DFT results

| compound | space group | case | functional | remark | result |
|---|---|---|---|---|---|
| K4CdBi2 | R-3m | neutral Cd vacancy, 28-atom cell, from the pure elements | HSE | doubtful: it includes the strain energy of another functional's geometry | energy of formation 1.16 eV |
| RuIr4 | I4/m | (110) surface, 12.8 Å film | SCAN+rVV10 | doubtful: it includes the strain energy of another functional's geometry | γ_surf 3.93 J/m2 |
| KBOC | #160 | neutral vacancy on the K sublattice (VK), 60-atom cell | DD-RSH-CAM | doubtful | net μ_spin per cell 1 μB |
| Bi2 Li1 O6 Ru1 | #14 | neutral vacancy on the O sublattice (VO) (4-fold site), 40-atom cell, from the pure elements | GGA-PBEsol | not the ground state | energy of formation 2.93 eV |
| La2 P1 Pd6 | #166 | (0001)-oriented surface, 5.7 Å film | HSE | doubtful: it includes the strain energy of another functional's geometry | γ_surf 0.96 J/m2 |
| Co3 Si1 | #194 | substitutional In impurity at the Si site (InSi), 1 in 6 | r²SCAN | - | spin polarisation of the electronic states near the Fermi level -60.43 %; net μ_spin per cell 25.44 μB; largest on-site spin moment 1.525 μB |
| Fe5Ir | P4/mmm | (101) surface, 8.0 Å film | HSE | - | magnetization M 2.73 μ_B/atom |
| Pt3 Se5 Te3 Zr1 | #156 | - | HISS | - | density of states N(E) averaged over approximately E_F ± 0.4 eV 0.237 states/eV per atom |